Computed values

β-Ga2O3(010) slab in vacuum (10 cation layers, bulk space group C2/m), indexed on a 12.2 × 3.0 × 5.8 Å cell, with 3 HF taken up on each face per 69 Å² cell by r²SCAN+rVV10 (remark: not checked against measurements) → mean bond length in cation layer 1 (counted from the surface, mean of both faces) 1.852 Å, mean bond length in cation layer 2 (counted from the surface, mean of both faces) 1.933 Å, mean bond length in cation layer 3 (counted from the surface, mean of both faces) 1.928 Å, mean bond length in cation layer 4 (counted from the surface, mean of both faces) 1.930 Å, mean bond length in cation layer 5 (counted from the surface, mean of both faces) 1.929 Å
[Cu(C2O4)(OH)]2- (solvent: water), linear, singlet, ligand bound by 1 carboxyl O; ligand, in any protonation state: oxalate by ωB97M-V/SMD//B3LYP-D4 with no outer waters → intrinsic atomic orbital charge on Cu 0.66 e, intrinsic atomic orbital charge on the oxalate ligand -1.84 e, intrinsic atomic orbital charge on the hydroxide ligand -0.82 e, intrinsic atomic orbital charge on the most positive H 0.368 e